{"formula": "Al3 Ni4 Zn1", "sg": "P4/mmm", "case": "(110) slab, 10.1-Å-thick slab", "xc": "HSE06", "average DOS within approximately ±0.2 eV of the Fermi level [states/eV per atom]": 0.409}